| Compound | Space group | System | Functional | Remark | Result |
|---|---|---|---|---|---|
| Au5Co4 | I4/mmm | (001)-layered antiferromagnetic order | LDA | - | electronic density of states near the Fermi level (within about 0.4 eV) 1.397 states/eV per atom; highest spin moment of any atom 1.527 μ_B |
| Al3CuNiPdZr3 | P-6 | biaxially strained by +1.5% in the (11-20) plane | r2SCAN | - | c-axis length 3.972 Å; density ρ 6.357 g/cc; mean nearest-neighbour distance 2.600 Å; shortest Zr–neighbor distance in the first coordination shell 2.681 Å; largest Zr–ligand distance in the first coordination shell 3.134 Å; strain along the (11-20) plane normal -1.423 % |
| AgAuSc | I4mm | - | PBEsol | - | E_form -0.6 eV per atom |
| Ni3Sb | P6_3/mmc | P = 5 GPa | PBEsol | - | calculated E_gap 0.0 eV |
| Zr3S3Se2Te | Cm | biaxially strained by -4.5% in the (001) plane | r2SCAN+D3(BJ) | - | length of lattice vector a 18.61 Å; b-axis lattice constant 3.591 Å; c-axis length 6.406 Å; density ρ 5.091 g/cc; mean nearest-neighbour distance 2.587 Å; shortest Se–neighbor distance in the first coordination shell 2.633 Å |
| Y4PdNi2Zn | R-3m | - | BEEF-vdW | - | average volume per atom 21 Å3/atom |
| Al2GeSe | I-42d | -1.6% biaxial strain in the (001) plane | HSE06 | - | calculated E_gap 1.7 eV |
| Ga2CuIr4Mn | P4/mmm | - | SCAN | not the ground state; doubtful: it includes the strain energy of another functional's geometry | E_form -0.3 eV per atom |